{"formula": "monoclinic HfO₂", "case": "Ti_Hf-S_O, most stable configuration of each charge state", "xc": "DFT-HSE06", "remark": "the supercell may bias an open shell's anisotropy; not checked against measurements", "lowest principal value of the force dipole tensor at defect charge q = -1, Fermi level at the top of the valence band (positive when it dilates the crystal) [eV]": -0.3, "middle principal elastic dipole moment at charge -1, Fermi level at VBM (sign convention: positive expands the crystal) [eV]": 14.1, "P_max(q = -1, E_F = E_VBM), largest eigenvalue of the elastic dipole tensor (positive = expansion) [eV]": 18.0}
{"formula": "alpha-Al₂O₃", "sg": "R3̄c", "case": "Auᵢ defect, in the lowest-energy configuration along its migration path", "xc": "DFT-r2SCAN", "remark": "not checked against measurements", "lowest principal value of the force dipole tensor at defect charge q = +1, Fermi level at the top of the valence band (positive when it dilates the crystal) [eV]": 29.5, "middle principal elastic dipole moment at charge +1, Fermi level at VBM (sign convention: positive expands the crystal) [eV]": 34.0, "P_max(q = +1, E_F = E_VBM), largest eigenvalue of the elastic dipole tensor (positive = expansion) [eV]": 52.1}
{"formula": "zinc blende SiC", "case": "Sᵢ defect, in the lowest-energy configuration along its migration path", "xc": "DFT-r2SCAN", "remark": "not checked against measurements", "lowest principal value of the force dipole tensor at defect charge q = +2, Fermi level at the top of the valence band (positive when it dilates the crystal) [eV]": 19.9, "middle principal elastic dipole moment at charge +2, Fermi level at VBM (sign convention: positive expands the crystal) [eV]": 23.6, "P_max(q = +2, E_F = E_VBM), largest eigenvalue of the elastic dipole tensor (positive = expansion) [eV]": 45.0}
{"formula": "wurtzite GaN", "sg": "P63mc", "case": "Sc on Ga's site next to a vacancy of Ga, in its lowest form at each charge", "xc": "DD-r²SCAN", "remark": "the spin is unsure; not checked against measurements", "lowest eigenvalue of the elastic dipole tensor in charge state 0 (positive for lattice expansion) [eV]": 8.1, "middle principal value of the elastic dipole tensor P_ij at q = 0 (positive = expands the crystal) [eV]": 13.6, "elastic dipole tensor, max. principal value (q = 0, > 0 for expansion) [eV]": 13.7}